Simulation summary

At the DFT (PBE) level, L12 La3In (Pm-3m) shows a DOS within ~0.2 eV of E_F of 1.407 states/eV per atom, a mean carrier speed at the Fermi energy of 2.812 10⁵ m/s, a Voigt–Reuss–Hill shear modulus of 18.14 GPa, a Hill Young's modulus E_H of 46.86 GPa, an elastic constant C11 of 55.93 GPa and an elastic constant C12 of 28.33 GPa.
At the r2SCAN meta-GGA level, HfZrNbN3 (Imm2) (+0.8% biaxial strain in the (001) plane) shows a DOS within ~0.2 eV of E_F of 0.323 states/eV per atom.
At the DFT (PBE) level, a two-dimensional structure of GaSbSe3 (biaxial in-plane strain ε = +3%) (remark: doubtful) shows a DOS within ~0.2 eV of E_F of 0.252 states/eV per atom.
According to DFT (PBEsol), potassium nickel selenide (KNi2Se2) (I4/mmm) (+2% equibiaxial strain in (001), other strain components zero) has a DOS within ~0.2 eV of E_F of 1.121 states/eV per atom, an elastic strain energy of 5.572 meV per atom and a mean in-plane normal stress in the tension-positive convention of 2.112 GPa.
According to r2SCAN meta-GGA, MgAl3 (Cmmm) (-1.5% biaxial strain in the (001) plane) has a DOS within ~0.2 eV of E_F of 0.346 states/eV per atom and a mean in-plane normal stress in the tension-positive convention of -2.440 GPa.
According to DFT (PBE), the Zn-Sc compound ZnSc (Pm-3m) (with the lattice vectors of ZnEr) has a DOS within ~0.2 eV of E_F of 1.071 states/eV per atom and a mean carrier speed at the Fermi energy of 3.330 10⁵ m/s.
According to DFT (PBE), lanthanum ruthenium silicide (LaRuSi) (P4/nmm) has a DOS within ~0.2 eV of E_F of 0.710 states/eV per atom.
At the DFT-LDA level, Ti3VSi2Ge2 (Pmmm) shows a DOS within ~0.2 eV of E_F of 0.661 states/eV per atom.
According to DFT-LDA, hafnium titanium aluminum nitride (Hf2Ti2AlN5) (Imm2) has a DOS within ~0.2 eV of E_F of 0.304 states/eV per atom.
According to DFT (PBEsol), hexagonal YPdAl has a DOS within ~0.2 eV of E_F of 0.727 states/eV per atom.
At the DFT (PBE) level, the Hf-Zr-In compound Hf3Zr4In (Pmm2) shows a DOS within ~0.2 eV of E_F of 0.902 states/eV per atom.
At the DFT (PBE) level, the Mn-Fe compound MnFe2 (Fmmm) ((010) in-plane biaxial strain of +1.6%) shows a DOS within ~0.2 eV of E_F of 1.170 states/eV per atom, a mean carrier speed at the Fermi energy of 2.993 10⁵ m/s, a spin polarization near the Fermi level of 47.84 %, a highest spin moment of any atom of 2.198 Bohr magnetons, an elastic strain energy of 6.275 meV per atom and a mean in-plane normal stress in the tension-positive convention of 5.424 GPa.
At the r2SCAN meta-GGA level, the Ru-Ag compound Ru7Ag3 (P-6m2) shows a DOS within ~0.2 eV of E_F of 0.668 states/eV per atom.
At the r2SCAN meta-GGA level, Cr3Co3Ir2 (P-6m2) (+0.8% biaxial strain in the (0001) plane) shows a DOS within ~0.2 eV of E_F of 1.029 states/eV per atom, an elastic strain energy of 2.888 meV per atom and a mean in-plane normal stress in the tension-positive convention of 4.773 GPa.
At the r2SCAN meta-GGA level, copper oxide (CuO) (P42/mmc) (uniaxially strained by +1% along [110]) shows a DOS within ~0.2 eV of E_F of 0.554 states/eV per atom, a mean carrier speed at the Fermi energy of 2.953 10⁵ m/s, an elastic strain energy of 0.063 meV per atom and a stress along the uniaxial loading direction (positive for tension) of 0.196 GPa.
According to DFT (PBEsol), zirconium nitride (Zr3N2) (R-3c) (-1.5% equibiaxial strain in (10-10), other strain components zero) has a DOS within ~0.2 eV of E_F of 0.404 states/eV per atom, an elastic strain energy of 10.85 meV per atom and a mean in-plane normal stress in the tension-positive convention of -8.164 GPa.